{"compound": "V_As–F complex near the interface of Al2O3 with As-terminated GaAs(001)", "system": "0.7 Å into the GaAs from interface 1, the upper As-terminated (001) face of GaAs against Al2O3", "method": "HSE", "remark": "one site in one model; its depth differs with its charge", "net spin moment (charge state +1) [μB]": 1, "length of the F atom's shortest bond, to Al (charge state +1) [Å]": 1.756, "intrinsic atomic orbital (IAO) charge of the F atom (charge state +1) [e]": -0.49, "largest Hirshfeld spin of one atom, on Ga (charge state +1) [μB]": 0.42}
{"compound": "vacant O site near the boundary between non-crystalline ZrO2 and non-crystalline SiO2", "system": "4.0 Å into the amorphous ZrO2 from interface 2, at a site bonded to 3 Zr", "method": "HSE", "remark": "one site in one model", "net spin moment (charge state +1) [μB]": 1, "shortest distance across the vacancy, Zr-Zr (charge state +1) [Å]": 3.22, "largest Hirshfeld spin of one atom, on Zr (charge state +1) [μB]": 0.35}
{"compound": "O vacancy with added SH near the a-SiO2/a-InGaZnO4 interface", "system": "1.3 Å into the amorphous InGaZnO4 from interface 1", "method": "HSE", "remark": "one site in one model; the passivant doesn't stay bonded at the defect", "net spin moment (charge state +6) [μB]": 1, "largest Hirshfeld spin of one atom, on S (charge state +6) [μB]": 0.54}
{"compound": "C on Si's site with added F near the interface of nitrided SiO2 on the polar faces of 4H-SiC", "system": "3.2 Å into the 4H-SiC from interface 1, the Si face, (0001), of 4H-SiC against nitrided SiO2", "method": "HSE", "remark": "one site in one model; the passivant doesn't stay bonded at the defect", "net spin moment (charge state +1) [μB]": 0.00}
{"compound": "O vacancy near the nitrided SiO2/Si(001) interface", "system": "2.7 Å into the amorphous SiO2 from interface 1, at a site bonded to 2 Si", "method": "HSE", "remark": "one site in one model", "net spin moment (charge state +1) [μB]": 1, "shortest distance across the vacancy, Si-Si (charge state +1) [Å]": 2.99, "largest Hirshfeld spin of one atom, on Si (charge state +1) [μB]": 0.40}
{"compound": "SiO2 on Si0.75Ge0.25(001) coherently strained to Si", "system": "Si dangling bond (backed by two Si and one Ge, a centre of the Pb family) with added F near the interface, 0.9 Å into the Si0.75Ge0.25 from interface 1", "method": "HSE", "remark": "one site in one model", "net spin moment (charge state 0) [μB]": 0.00, "length of the F atom's shortest bond, to Si (charge state 0) [Å]": 1.611, "intrinsic atomic orbital (IAO) charge of the F atom (charge state 0) [e]": -0.54}
{"compound": "an Al vacancy near the interface of SiO2 on the polar faces of Al0.25Ga0.75N", "system": "5.9 Å into the Al0.25Ga0.75N from interface 1, the metal face, (0001), of Al0.25Ga0.75N against SiO2, at a site bonded to 4 N", "method": "HSE", "remark": "one site in one model", "net spin moment (charge state -1) [μB]": 2, "shortest distance across the vacancy, N-N (charge state -1) [Å]": 3.49, "largest Hirshfeld spin of one atom, on N (charge state -1) [μB]": 0.75}
{"compound": "Ti on Si's site near the interface of pseudomorphic Si0.75Ge0.25 on Si(001)", "system": "2.0 Å into the Si from interface 1, at a site bonded to 4 Si", "method": "HSE", "remark": "one site in one model", "net spin moment (charge state -1) [μB]": 1, "length of the Ti atom's shortest bond, to Si (charge state -1) [Å]": 2.501, "intrinsic atomic orbital (IAO) charge of the Ti atom (charge state -1) [e]": 0.86, "largest Hirshfeld spin of one atom, on Ti (charge state -1) [μB]": 0.86}
{"compound": "oxygen interstitial close to the amorphous HfO2/amorphous InGaZnO4 interface", "system": "3.8 Å into the amorphous HfO2 from interface 1, bonded to 3 Hf at charge +2, bonded to 1 Ga + 2 Hf + 1 In at charge -2", "method": "HSE", "remark": "one site in one model; the defect moves or rebonds away from this site", "net spin moment (charge state -1) [μB]": 1, "length of the O atom's shortest bond, to Hf (charge state -1) [Å]": 2.068, "intrinsic atomic orbital (IAO) charge of the O atom (charge state -1) [e]": -0.81, "largest Hirshfeld spin of one atom, on O (charge state -1) [μB]": 0.50}
{"compound": "As_Si at a Si dangling-bond site backed by three Si atoms near the Si(001)/HfO2 interface", "system": "0.6 Å into the Si from interface 1, the upper (001) face of Si against HfO2", "method": "HSE", "remark": "one site in one model", "net spin moment (charge state 0) [μB]": 0.00, "length of the As atom's shortest bond, to Si (charge state 0) [Å]": 2.393, "intrinsic atomic orbital (IAO) charge of the As atom (charge state 0) [e]": -0.21}
{"compound": "fluorine interstitial close to the amorphous HfO2/amorphous InGaZn4O7 interface", "system": "6.1 Å into the amorphous InGaZn4O7 from interface 1, bonded to 1 In + 1 Zn at charge -1", "method": "HSE", "remark": "one site in one model", "net spin moment (charge state -1) [μB]": 0.00, "length of the F atom's shortest bond, to Zn (charge state -1) [Å]": 2.089, "intrinsic atomic orbital (IAO) charge of the F atom (charge state -1) [e]": -0.67}
{"compound": "an N vacancy with added 2 H near the interface of Si3N4 on the polar faces of GaN", "system": "1.5 Å into the amorphous Si3N4 from interface 1, the Ga face, (0001), of GaN against Si3N4", "method": "HSE", "remark": "one site in one model", "net spin moment (charge state -1) [μB]": 0.00}
{"compound": "one nitrogen atom on free-standing monolayer hexagonal BN with a four-atom pore made by removing one B and its three neighbours", "system": "where it lands", "method": "rev-vdW-DF2 on r²SCAN+rVV10 geometries", "remark": "bonds of the sheet break open", "net spin moment [μB]": 1}
{"compound": "one Br atom on free-standing monolayer h-BN with a four-atom hole (one B and its three neighbours)", "system": "where it lands", "method": "RPBE-D3(0) on r²SCAN+rVV10 geometries", "net spin moment [μB]": 1}
{"compound": "one F atom on free-standing monolayer h-BN with a four-atom hole (one B and its three neighbours)", "system": "where it lands", "method": "HSE06-D3(BJ) on r²SCAN+rVV10 geometries", "remark": "bonds of the sheet break open", "net spin moment [μB]": 1, "calculated gap between the filled and empty levels at Γ (in a periodic sheet of 68 atoms) [eV]": 3.18}
{"compound": "Ga on As's site near the interface of pseudomorphic Al0.25Ga0.75As on GaAs(001)", "system": "0.9 Å into the GaAs from interface 1, at a site bonded to 4 Ga", "method": "HSE", "remark": "one site in one model", "net spin moment (charge state +2) [μB]": 0.00, "length of the Ga atom's shortest bond, to Ga (charge state +2) [Å]": 2.436, "intrinsic atomic orbital (IAO) charge of the Ga atom (charge state +2) [e]": 0.09}
{"compound": "N-vacancy defect near the interface between Si3N4 and Si(111)", "system": "4.5 Å into the amorphous Si3N4 from interface 1, at a site bonded to 3 Si", "method": "HSE", "remark": "one site in one model", "net spin moment (charge state -1) [μB]": 0.00, "shortest distance across the vacancy, Si-Si (charge state -1) [Å]": 2.37}
{"compound": "C dangling-bond defect with three C back-bonds near the SiO2/diamond(111) interface", "system": "0.9 Å into the diamond from interface 1", "method": "HSE", "remark": "one site in one model", "net spin moment (charge state -1) [μB]": 0.00, "length of the C atom's shortest bond, to C (charge state -1) [Å]": 1.497, "intrinsic atomic orbital (IAO) charge of the C atom (charge state -1) [e]": -0.45}
{"compound": "near-interface La_Si in the SiO2/Si3N4 system", "system": "1.8 Å into the amorphous SiO2 from interface 2, at a site bonded to 1 N + 3 O", "method": "HSE", "remark": "one site in one model", "net spin moment (charge state -1) [μB]": 0.00, "length of the La atom's shortest bond, to O (charge state -1) [Å]": 2.214, "intrinsic atomic orbital (IAO) charge of the La atom (charge state -1) [e]": 1.15}
{"compound": "V_N–F complex near the Si3N4/polar Al0.25Ga0.75N interface", "system": "1.2 Å into the amorphous Si3N4 from interface 1, the metal face, (0001), of Al0.25Ga0.75N against Si3N4", "method": "HSE", "remark": "one site in one model", "net spin moment (charge state +2) [μB]": 0.00, "length of the F atom's shortest bond, to Si (charge state +2) [Å]": 1.674, "intrinsic atomic orbital (IAO) charge of the F atom (charge state +2) [e]": -0.47}
{"compound": "an N vacancy near the interface of amorphous Al2O3 on amorphous Si3N4", "system": "1.8 Å into the amorphous Si3N4 from interface 2, at a site bonded to 3 Si", "method": "HSE", "remark": "one site in one model", "net spin moment (charge state +2) [μB]": 1, "shortest distance across the vacancy, Si-Si (charge state +2) [Å]": 3.16, "largest Hirshfeld spin of one atom, on Si (charge state +2) [μB]": 0.45}
{"compound": "substitutional Mg on an Al site near the amorphous Al2O3/amorphous InGaZnO4 interface", "system": "0.5 Å into the amorphous Al2O3 from interface 2, at a site bonded to 4 O", "method": "HSE", "remark": "one site in one model", "net spin moment (charge state +1) [μB]": 0.00, "length of the Mg atom's shortest bond, to O (charge state +1) [Å]": 1.842, "intrinsic atomic orbital (IAO) charge of the Mg atom (charge state +1) [e]": 1.69}
{"compound": "Sn on Ga's site near the interface of amorphous HfO2 on amorphous InGa3Zn2O8", "system": "2.6 Å into the amorphous InGa3Zn2O8 from interface 1, at a site bonded to 4 O", "method": "HSE", "remark": "one site in one model", "net spin moment (charge state +1) [μB]": 0.00, "length of the Sn atom's shortest bond, to O (charge state +1) [Å]": 1.917, "intrinsic atomic orbital (IAO) charge of the Sn atom (charge state +1) [e]": 1.76}
{"compound": "B on Si's site with added H near the interface of HfO2/SiO2 on Si0.75Ge0.25(001) strained to Si", "system": "7.3 Å into the Si0.75Ge0.25 from interface 1, the upper (001) face of Si0.75Ge0.25 against SiO2", "method": "HSE", "remark": "one site in one model", "net spin moment (charge state 0) [μB]": 0.00}